Compound, Symmetry, System, Theory, Remark, Result
P on In's site near the interface of pseudomorphic In0.5Ga0.5As on InP(001), -, "6.8 Å into the InP from interface 1, at a site bonded to 4 P", TASK, one site in one model; one charge is only metastable; the same calculation in HSE06 missed its lab check, "E(0/-1) − EV, with EV of In0.5Ga0.5As 1.15 eV"
"hydroxylated hexagonal La2O3(0001), with 10.0 OH per nm²", -, "O atom (bonded to H and C, and to La of the surface; donating an H bond to O) of intact adsorbed MeOH, coverage 0.83 per nm²", r2SCAN ΔSCF on r2SCAN+rVV10 geometries, "not checked against measurements; one of several forms of this termination; the surface is metastable, as it has a lower form; a bond of the surface opens; a little less sure, as it converged slowly", O 1s core-electron binding energy shift (ΔCEBE) relative to O bonded to H and C in an isolated methanol molecule -2.72 eV; final-state (screening) part of the O 1s shift (relative to O bonded to H and C in gaseous MeOH) -2.09 eV
hydrogen interstitial close to the amorphous La2O3/amorphous SiO2 interface, -, "5.5 Å deep in amorphous La2O3 measured from interface 1, +2 state with 1 La and 1 O neighbours, -1 state with 4 La neighbours, EF = E_VBM of a-La2O3, relative to free H2 molecules", HISS, one site in one model; not converged with the cell's size; its depth differs with its charge; not checked against measurements, E_form(q = -1) 3.73 eV
O vacancy with added 2 H near the interface of SiO2 on Si(001) (model 2), -, distance from interface 1 into the Si: 0.8 Å, TASK, one site in one model; shallow levels aren't counted, stable charge state throughout the Si band gap 0.00 e
a-HfO2 between two Ti3AlC(001) contacts, -, O atom (bonded to 4 Hf at 2.04 to 2.56 Å; 3.2 Å from the defect's centre; 4.5 Å into the amorphous HfO2 from the electrode's outer plane) at F on O's site (1.8 Å into the amorphous HfO2 from the electrode's outer plane) in a stack, PBEsol ΔSCF on r2SCAN geometries, atoms' shifts narrowly missed their lab check; one small model of the interface; the stack's own moments are left out, "EB(O 1s, with defect) − EB(O 1s, same atom without defect) 0.15 eV; O 1s core-level shift in the initial-state approximation, with respect to the same atom in the absence of the defect 0.21 eV; final-state contribution to the O 1s core-level shift relative to the same atom without the defect -0.06 eV"
amorphous oxide of In and Ga in the atomic ratio 2:1, -, "O atom (neighbours Ga at 1.88 Å (which has 4 O), In at 2.06 Å (4 O), In at 2.08 Å (5 O); 2.71 Å from the defect) at an O vacancy holding one H (charge +1; as H on metal; the missing O was bonded to 4 In; nearest metals In at 2.2 Å, In at 2.2 Å, In at 2.5 Å, In at 2.6 Å and Ga at 3.6 Å)", DFT-r2SCAN, "not checked against measurements; a learned potential made the glass; without the cell's charged background, about 0.2 eV higher per unit of positive charge; with the core hole its sign may differ", "initial-state contribution to the O 1s binding energy shift from the average over O atoms in the defect-free film 0.14 eV; O 1s binding energy shift in the initial-state approximation, relative to the same atom without the defect 0.45 eV"
ruthenium, "P6_3/mmc, hexagonal", "ordered alloy with Be substituting for 1 of 16 Ru atoms, Ru15Be (P-6m2), uncharged cell", DFT-r2SCAN, good to about 1 Å³, ΔV per Be atom vs. the undoped host -2.9 Å3
N_O with added H near the a-SiO2/a-InGaZnO4 interface, -, 6.5 Å into the a-InGaZnO4 from interface 1, DFT-r2SCAN, one site in one model; one charge is only metastable; the glass itself may hold the carrier; the passivant doesn't stay bonded at the defect; includes a wider rearrangement of the stack; an unsure charge correction; the same calculation in HSE06 missed its lab check, +5/+4 trap level above the valence band edge of amorphous InGaZnO4 2.42 eV
SiMe3(OH) adsorbed on bare monoclinic HfO2(-111), -, "coverage 0.76 per nm², reacted: split into SiC3H9O (on Hf) and H (on O), 1 O-H bond opened", ωB97M-V//r2SCAN+rVV10, not checked against measurements; other products may be lower, "adsorption energy with surface reaction, referenced to the gas-phase molecule (exothermic negative) -2.37 eV"
amorphous oxide of In and Zn in the atomic ratio 2:1, -, "In atom (with a share of the trapped electrons; neighbours O at 2.13, 2.17 and 2.25 Å; nearest metal Zn at 2.65 Å; 4.25 Å from the defect) at interstitial H (charge -1; as a hydroxyl; nearest metals Zn at 2.4 Å, Zn at 2.5 Å, Zn at 2.5 Å, Zn at 2.6 Å and In at 3.0 Å)", HSE06 on r2SCAN geometries, "such values missed their lab check, which had only other elements; a learned potential made the glass; it may ionize in a larger cell; metals trap two of the electrons, and in HSE06 such forms are almost never as stable as charge +1; the sign means little, as η is near 1", ¹¹⁵In NMR quadrupolar coupling parameter C_Q 289 MHz; quadrupolar asymmetry parameter ηQ 0.97
zinc-blende ZnS, -, "Sn incorporated on the Zn sublattice (SnZn), most stable geometry for each charge state", DFT-r2SCAN, not checked against measurements, isotropic elastic dipole in charge state +1 with the Fermi level at the VBM (positive for lattice expansion) 9.6 eV
atomic Y incorporated interstitially in silicon-rich a-SiN:H ([H] = 13 at.%), -, "defect charge +1, energetically preferred site of each cell, arithmetic mean over cells", DFT-r2SCAN, this method missed its lab check; the glass is a bond-switching model, shortest interatomic distance from Y 2.10 Å
ordered Hf0.5Zr0.5O2, "Pc, monoclinic", "complex formed by Sc incorporated on the Hf sublattice and Y incorporated on the Zr sublattice (ScHf–YZr), polar orthorhombic phase, Hf and Zr in alternate (001) planes, charge -1, spin 1/2, about C1 symmetry, nucleus: O with 1 Hf at 2.04 Å, 1 Sc at 2.16 Å and 1 Zr at 2.16 Å, 2.73 Å from the atom with the most spin", DFT-HSE06, this charge is never the stable one, oxygen-17 hyperfine interaction tensor eigenvalue closest to zero -0.14 MHz; principal component of A(¹⁷O) with the second-largest magnitude -0.40 MHz; ¹⁷O HFC principal value Aii (greatest in magnitude) -22.4 MHz; A_iso^core(¹⁷O) 6.12 MHz
wurtzite GaN, P63mc, "Li on Ga's site next to S on N's site, charge +1, spin 1, about Cs symmetry, nucleus: Ga with 4 N at 1.93 to 1.94 Å, 1.94 Å from the atom with the most spin, mean of 4 alike", DD-PBE0 on HSE06 geometries, the isotropic part lacks core polarization, ⁶⁹Ga isotropic hyperfine coupling -49.1 MHz; axial hyperfine coupling constant b of ⁶⁹Ga (with A∥ = a + 2b) 0.67 MHz
amorphous oxide of Ga and Zn in the atomic ratio 5:1, -, "O atom (bonded to 2 Ga and 1 Zn at 1.82 to 2.02 Å), undefected host, quenched structure no. 3", DFT-r2SCAN, such values missed their lab check; a learned potential made the glass, ¹⁷O quadrupolar coupling constant C_Q 6.58 MHz; quadrupolar asymmetry parameter ηQ 0.39
initial complex formed between Sn(CH3)2F2 and HF in the gas phase before protolytic cleavage to Sn(CH3)F3 and CH4, -, spin-zero state, ωB97X-D3(BJ), -, H–C separation for the bond created by the reaction 3.40 Å; Mayer bond index of the H-C bond that the reaction creates 0.00